{"formula": "AgRbSn₂O₃", "sg": "R3̄m", "xc": "DFT-PBEsol", "volume [Å³ per atom]": 20}
{"formula": "NaMg4PAs2", "sg": "P4/mmm", "xc": "hybrid DFT (HSE06)", "electron effective mass [electron masses]": 0.38}
{"formula": "4H-Ge", "sg": "P63/mmc", "case": "+4.5% shear strain between [0001] and [11-20]", "xc": "MACE-MPA-0 (machine-learned potential)", "energy relative to the unstrained cell [meV/atom]": 5.838, "shear stress [GPa]": 1.744}
{"formula": "Ga₅Al₃Se₅S₃", "sg": "P3m1", "case": "+0.75% [11̄00] uniaxial strain", "xc": "HSE06+D3", "theoretical smallest direct gap [eV]": 2.330, "energy relative to the unstrained cell [meV/atom]": 0.328, "uniaxial stress, positive in tension [GPa]": 0.683}
{"formula": "double perovskite Sr₂AlTaO₆", "case": "(110) in-plane biaxial strain of +1.5%, no out-of-plane cell relaxation", "xc": "PET-OMAD-S (machine-learned potential)", "energy relative to the unstrained cell [meV/atom]": 6.709, "mean in-plane stress, positive in tension [GPa]": 5.899}
{"formula": "CeGa", "sg": "Pm3̄m", "xc": "r²SCAN+SOC", "remark": "doubtful: it includes the strain energy of another functional's geometry", "energy relative to the Cmcm structure [meV/atom]": 43.51}
{"formula": "VNbTaO₆", "sg": "P4₂nm", "xc": "DFT-PBEsol", "remark": "not the ground state", "formation energy [eV per atom]": -2.7}
{"formula": "Al₃BNP₃", "sg": "Cm", "xc": "DFT (r2SCAN)", "onset of strong absorption (10 per μm) [eV]": 2.821, "reflectance at 589 nm [%]": 27.97, "refractive index at 589 nm": 3.240, "extinction coefficient at 589 nm": 0.131, "refractive index at 193 nm": 2.184, "extinction coefficient at 193 nm": 2.679}